Calculated properties

Within r2SCAN, Na2PtH6 (space group Fm-3m, cubic) is found to have a net spin moment of 0.00 μB per atom.

Mn2B (space group I4/mcm) was studied in PBE, where its net spin moment equals 0.00 μB per atom.

VMo4B2As (space group I4/mcm, tetragonal) was studied in r2SCAN+rVV10, where its net spin moment equals 0.00 μB per atom.

ZnBeTe2 (space group Pmc21, orthorhombic) was studied in HSE06, where its net spin moment equals 0.00 μB per atom.

Li2PbSn (space group Fm-3m, cubic) was studied in PBE, where its net spin moment equals 0.00 μB per atom.

Ni7Cd2B7 (space group Imma, orthorhombic) was studied in r2SCAN, where its net spin moment equals 0.00 μB per atom.

Within r2SCAN, Rb2Pt3CdTl4 (space group P6/mmm, hexagonal) is found to have a net spin moment of 0.00 μB per atom.

pyrochlore Bi2Ti2O7 was studied in r2SCAN, where its net spin moment equals 0.00 μB per atom.

Rb2ZrO3 (space group P63/mcm) was studied in r2SCAN, where its net spin moment equals 0.00 μB per atom.

Within r2SCAN, Ba2YAlPo5 (space group Cmc21, orthorhombic) is found to have a net spin moment of 0.00 μB per atom.

Ba2CaF6 (space group P21/c, monoclinic) was studied in r2SCAN+rVV10, where its net spin moment equals 0.00 μB per atom.

Within r2SCAN, Li2Cr2CO2 (space group R-3m, rhombohedral) is found to have a net spin moment of 0.00 μB per atom.